Compound	Symmetry	Method	Remark	Formation enthalpy [eV per atom]
monoclinic Ga2AlP2As	Cm	DFT (PBEsol)	-	-0.4
trigonal Cd2HgSSe2	P3m1	N12	-	-0.4
MgZn5S4Se2	P3m1	DFT (r2SCAN)	-	-1.0
tetragonal Mg4RhCu3	P4/mmm	r²SCAN+SOC	-	-0.2
triclinic HfZrTiTeS5	P1	BEEF-vdW	-	-1.4
orthorhombic ordered ZnS0.4Se0.6	Imm2	SOGGA	-	-0.7
Ga2BiSbSe8	Cmmm	MACE-MPA-0 (machine-learned potential)	-	-0.1
tetragonal HfIr5Al4	P4/mmm	DFT (r2SCAN)	-	-1.0
monoclinic SnPbS2	Pm	mBEEF	doubtful: it includes the strain energy of another functional's geometry	-0.5
rhombohedral Ge2Pb7C	R3m	DFT (r2SCAN)	-	0.6
tetragonal YGaO2S	P4mm	TM	-	-2.4
trigonal Ga4AlBP6	P3m1	DFT (PBEsol)	-	-0.3
monoclinic ordered Mg0.25Cd0.25Hg0.25Zn0.25O	Cm	mBEEF	doubtful: it includes the strain energy of another functional's geometry	-1.5
cubic K2NaZnF6	Fm-3m	DFT (PBEsol)	-	-2.4
monoclinic Ti2Nb2VFe	C2/m	PET-OMat-S (machine-learned potential)	-	0.0
trigonal TaNb3V2C3	P3m1	DFT (r2SCAN)	-	-0.6
tetragonal ordered Cd0.25Mg0.25Zn0.5Te	I-4	r²SCAN+D3(BJ)	-	-0.6
V2MoN3	R32	DFT (PBEsol)	-	-1.2
hexagonal ScTiN	P-6m2	TPSS	doubtful: it includes the strain energy of another functional's geometry	-1.2
monoclinic ordered Na2ZrSe1.5S1.5	Cm	DFT (PBEsol)	-	-1.3
tetragonal ordered PbSe0.5Te0.5	P4/nmm	PET-OMat-S (machine-learned potential)	-	-0.5
orthorhombic Zn3SSe2	Cmc21	DFT (r2SCAN)	-	-0.9
tetragonal Nb3IrPt2	P4/mmm	hybrid DFT (HSE06)	doubtful: it includes the strain energy of another functional's geometry	-0.8
InGa4As4Sb	Imm2	DFT (PBEsol)	-	-0.2